Simulation summary

When CuSnAsSe (R3m, No. 160) is calculated with PBEsol+SOC, the D(E) averaged from about 0.2 eV below to about 0.2 eV above EF is 0.112 states/eV per atom.
We ran OFR2 on NiGe (nickel monogermanide) (P4/nmm, No. 129) (fixed NiSi cell) and found that its D(E) averaged from about 0.2 eV below to about 0.2 eV above EF is 0.270 states/eV per atom and its mean Fermi speed is 6.437 10⁵ m/s.